{"formula": "TlSe-type InGaSe₂", "xc": "HSE06", "calculated Eg [eV]": 0.00}
{"formula": "Ti₄AgZn", "sg": "P4/mmm", "case": "(110) facet, 6.2 Å thick film", "xc": "BEEF-vdW", "calculated Eg [eV]": 0.00}